* SiO$_2$(101) (α-cristobalite, 4.9 single silanols/nm²), reaction O-Ti(OEt)3* + H → O-Ti(OEt)2* + EtOH (ligand's removal by a hydrogen atom; following O-H* + Ti(OEt)4 → O-Ti(OEt)3* + EtOH; the grafted Ti is bonded to one O of the surface), calculated in a cell of 1.63 square nanometers: r2SCAN+rVV10 (remark: not checked against measurements) binding energy of the reactant to the surface (negative if bound) -0.09 eV, reaction energy after byproduct desorption, relative to the separated reactants -0.18 eV, energy of the adsorbed products relative to the separated reactants, prior to desorption -0.91 eV, desorption energy E$_{des}$ of the gaseous product 0.73 eV
* bixbyite indium(III) oxide, $\mathrm{Zr_{In}}$–$\mathrm{Mg_{In}}$, charge +1, spin 1/2, on the In site with 6 O at a mean 2.18 Å and the In site with 6 O at a mean 2.19 Å, about C1 symmetry, nucleus: Zr with 6 O at 2.05 to 2.20 Å, part of the defect, 4.98 Å from the atom with the most spin: PBEsol on HSE06 geometries (remark: the isotropic part is numerically unsure by about 3 MHz; the isotropic part lacks core polarization) a$_{iso}$(⁹¹Zr) -0.13 MHz
* clean In$_{0.5}$Ga$_{0.5}$As(110), C atom (bonded to H and 2 C) of intact adsorbed hexafluoroacetylacetone (enol), adsorbed at a surface density of 0.69 × 10¹⁴ per cm²: r2SCAN ΔSCF on r2SCAN+rVV10 geometries (remark: not checked against measurements; the alloy is an ordered stand-in) C 1s XPS chemical shift with respect to gaseous hfacH (C bonded to H and 2 C) -2.63 eV, initial-state part of the C 1s shift (relative to C bonded to H and 2 C in gaseous Hhfac) -0.63 eV, final-state (screening) part of the C 1s shift (relative to C bonded to H and 2 C in gaseous Hhfac) -2.00 eV
* adsorbed HCl on Si-terminated NiSi$_2$(111) carrying 15.6 pre-adsorbed Ni per nm², 1.15 nm² of surface per periodic cell: rev-vdW-DF2 (remark: this method missed its lab check on clean surfaces) surface binding energy of the adsorbate, E$_b$ (negative if bound) -0.40 eV
* amorphous form of InGaZnO$_4$, O atom (neighbours Ga at 1.86 Å (which has 5 O), Ga at 2.01 Å (5 O), In at 2.11 Å (5 O); H at 2.21 Å; 2.21 Å from the defect) at an O vacancy with one H 2.6 Å away (charge -1; as H on metal; the missing O was bonded to 1 In, 1 Ga and 1 Zn; the metals nearest to the vacant site are In at 1.5 Å, Ga at 1.6 Å, Ga at 2.6 Å, Ga at 3.5 Å and Ga at 3.6 Å): DFT (r2SCAN) (remark: not checked against measurements; a learned potential made the glass; the structure isn't a minimum in HSE06; metals trap two of the electrons, and in HSE06 such forms are almost never as stable as charge +1; without the cell's charged background, about 0.2 eV higher per unit of positive charge; with the core hole its sign may differ) initial-state O 1s core-level binding energy shift relative to the O average in the defect-free film -0.88 eV, initial-state ΔBE(O 1s) vs. the same atom without the defect -0.88 eV
* the reaction cyclo[C(CH2)CHCHCHCH]* → cyclo[C(CH)CHCHCHCH]* + H* on Ir(100): optB88-vdW//rev-vdW-DF2 (remark: the same calculation in rev-vdW-DF2 missed its lab check) activation barrier relative to the adsorbed reactant 0.91 eV, transition-state energy referenced to the vapour-phase reactant -3.24 eV
* amine-functionalized monoclinic HfO$_2$(001) (3.8 bridging NH$_2$ per nm², 3.8 bridging OH per nm²), band of the antisymmetric N-H stretch of NH2 bonded to two Hf (3 modes per cell) at the reacting site before the step N-H* + HfCl4 → N-HfCl3* + HCl, cell covering 1.1 square nanometres: DFT (PBEsol) average bond length for the stretching mode 1.024 Å
* Ni(CH2CHCH2)Cp adsorbed on Al/Ni-terminated NiAl(110) precovered with 22.4 Ni per nm², 0.94 nm² of surface per periodic cell: RPBE//rev-vdW-DF2 (remark: the same calculation in rev-vdW-DF2 missed its lab check on clean surfaces; it binds differently on the clean surface) shift in adsorption energy vs. the clean surface (positive if weaker) -1.80 eV